| Formula | Symmetry | System | Method | Remark | Result |
|---|---|---|---|---|---|
| Nb2Mo3Si10 | Fmmm | (001) surface, 11.4 Å film | optB88-vdW | - | work function 3.7 eV |
| MnNiN2 | I-42d | (110) surface plane, t_film = 7.5 Å | r2SCAN | - | electronic density of states near the Fermi level (within about 0.2 eV) 0.616 states/eV per atom |
| FeIr3 | Pm-3m | Pt substituting for Ir, 16.7% Pt | HSE06 | doubtful | electronic density of states near the Fermi level (within about 0.4 eV) 0.525 states/eV per atom; largest single-site spin moment (m_max) 3.678 μ_B |
| CaSnO3 | R-3 | Bi substituting for Sn, 1 in 8 | AM05 | - | net spin magnetisation per cell 1 μ_B; largest single-site spin moment (m_max) 0.150 μ_B |
| Rh5Pt2 | I4/mmm | (001) surface, 13.4 Å film | HSE06 | - | work function 5.6 eV |
| RuIr4 | R-3m | (10-11) surface plane, t_film = 7.0 Å | PBEsol | - | computed electronic band gap 0.0 eV |
| SrIrSi | P4/nmm | neutral V(Sr), simulation box of 24 atoms | r2SCAN | - | mean outward NN displacement Δr around the defect -0.004 angstrom; maximum host-atom displacement 0.035 angstrom |
| pyrite PdN2 | Pa-3 | - | r2SCAN | - | V/N 11 Å³ per atom |